Simulation summary

Calculations on the aluminum nitride/Al0.6875In0.3125N heterojunction on a (0001) GaN substrate with HSE06 + spin-orbit coupling (remark: this method failed a lab check: barrier for holes) yield a hole barrier from the first layer into the second of -0.271 eV.
Calculations on Li4OsO5 (I4/m) with r2SCAN meta-GGA yield a quadrupole coupling size (Os) of 284 MHz and a highest NQR line (Os) of 142 MHz.
Calculations on electron transport in AlPSe4 (P-42c, No. 112) with r²SCAN + spin-orbit coupling yield a Seebeck coefficient at 900 K (doping 1e+21 per cm³) of -73 μV/K.
Calculations on C on O's site in ZnWO4 (P2/c) (site 4g at 0.28 0.39 0.06, in the growth that favours it most) with r²SCAN with HSE06 band edges yield a formation energy with Fermi level at valence band top (charge +3) of -3.35 eV.
With r2SCAN meta-GGA, we obtain for Au-197 Moessbauer spectrometry of AuLa2Zn3 (Fmmm, No. 69) a quadrupole splitting (Au) of 4.37 mm/s, a field gradient Vzz (Au) of 41.1 ×10²¹ V/m² and a field gradient's asymmetry (Au) of 0.12.
Calculations on Co4TaTi3 (R-3m, No. 166) with r²SCAN + spin-orbit coupling yield an orbital moments (spins along c, Ta) of -0.052 μB and an orbital moments (spins along a, Ta) of -0.050 μB.
Calculations on Hg2OsCl8 (C2/m) with r²SCAN+rVV10 yield a field gradient Vzz (Hg) of -34.8 ×10²¹ V/m², a field gradient's asymmetry (Hg) of 0.13, a quadrupole coupling size (Hg) of 326 MHz, a highest NQR line (Hg) of 163 MHz, a field gradient Vzz (Os) of 8.50 ×10²¹ V/m² and a field gradient's asymmetry (Os) of 0.28.
With r²SCAN+rVV10 with HSE06 band edges, we obtain for a diplatinum silicide (112)/PZT 50/50 (100) [perovskite (110)] Schottky contact (remark: this method failed a lab check: a barrier's change between two metals on one substrate) an electron barrier of 0.62 eV and a hole barrier of 2.49 eV.
Calculations on Nb(Hf) in orthorhombic perovskite HfO3Sr (Pnma, No. 62) with r²SCAN with HSE06 band edges (remark: further charges may be stable) yield a transition level above valence band (+1/0) of 4.49 eV, a transition level below conduction band (+1/0) of 1.37 eV, a transition level above valence band (0/-1) of 4.89 eV, a transition level below conduction band (0/-1) of 0.97 eV, a transition level above valence band (-1/-2) of 5.38 eV and a transition level below conduction band (-1/-2) of 0.48 eV.
With r²SCAN+rVV10 with HSE06 band edges, we obtain for Ba3As2O8(0001) on silica(101) [I-42d] a valence offset (film less substrate) of 3.73 eV and a conduction offset (film less substrate) of 2.18 eV.
With r²SCAN+rVV10 with HSE06 band edges, we obtain for hexagonal molybdenum disulfide (0001) on lead bromide (001) (remark: this method missed its lab check) a conduction offset (film less substrate) of -0.65 eV.
With r²SCAN with HSE06 band edges, we obtain for N(O) in CaO4Sr3 (Cmmm, No. 65) (lattice site 4h, frac. coords 0.26 0 0.5, in the growth limit where the defect forms most readily) a formation energy with Fermi level in mid gap of 1.10 eV.
Calculations on IrNi2Ta (P4/mmm, No. 123) with r2SCAN meta-GGA yield a field gradient Vzz (Ir) of -11.3 ×10²¹ V/m², a field gradient's asymmetry (Ir) of 0.00, a quadrupole coupling size (Ir) of 223 MHz and a highest NQR line (Ir) of 112 MHz.
Calculations on AuSbPo (C2/c) with r²SCAN+rVV10 yield a field gradient Vzz (Au) of 22.0 ×10²¹ V/m², a field gradient's asymmetry (Au) of 0.62, a quadrupole coupling size (Au) of 291 MHz and a highest NQR line (Au) of 154 MHz.
With r2SCAN meta-GGA, we obtain for Au-197 Moessbauer spectrometry of AuSn3Y5 (P6_3/mcm, No. 193) a quadrupole splitting (Au) of -1.71 mm/s, a field gradient Vzz (Au) of -16.1 ×10²¹ V/m² and a field gradient's asymmetry (Au) of 0.00.
Calculations on CrRu2Si (Fm-3m, No. 225) with r²SCAN + spin-orbit coupling yield a magnetic anisotropy constant of 0.049 MJ/m³ and a magnetic anisotropy energy of 0.015 meV per magnetic atom.
With r²SCAN + spin-orbit coupling, we obtain for FeRb2Se3 (Cmcm, No. 63) an orbital moments (spins along a, Fe) of 0.076 μB and an orbital moments (spins along c, Fe) of 0.075 μB.
With HSE06 hybrid DFT, we obtain for AlBa3O4 (Pnma, No. 62) a theoretical least direct gap of 1.37 eV.
With r²SCAN + spin-orbit coupling, we obtain for Al2FeMgRh4 (P4/mmm, No. 123) an orbital moments (spins along c, Fe) of 0.056 μB, an orbital moments (spins along c, Rh) of 0.016 μB, an orbital moments (spins along a, Fe) of 0.054 μB and an orbital moments (spins along a, Rh) of 0.015 μB.
With HSE06 + spin-orbit coupling, we obtain for p-type transport in Cs3H5Pt (P4/mbm, No. 127) a Seebeck coefficient at 600 K (doping 1e+21 per cm³) of 55 μV/K.
Calculations on Ni5Zr (Cmmm, No. 65) with r²SCAN + spin-orbit coupling yield a magnetic anisotropy constant of 0.063 MJ/m³ and a magnetic anisotropy energy of 0.0071 meV per magnetic atom.
Calculations on V(Si) in Ga2SSi (I-42d, No. 122) (growth conditions giving the lowest defect formation energy) with r²SCAN with HSE06 band edges (remark: further charges may be stable) yield a formation energy with Fermi level at valence band top (charge -3) of 6.11 eV and a formation energy with Fermi level at valence band top (charge -4) of 8.11 eV.
With r2SCAN meta-GGA, we obtain for Ir2La2Mn (Immm, No. 71) a field gradient Vzz (Ir) of 28.8 ×10²¹ V/m², a field gradient's asymmetry (Ir) of 1, a quadrupole coupling size (Ir) of 568 MHz and a highest NQR line (Ir) of 327 MHz.
With r²SCAN + spin-orbit coupling, we obtain for LaMn2P2 (I4/mmm) an orbital moments (spins along c, Mn) of 0.013 μB and an orbital moments (spins along a, Mn) of 0.014 μB.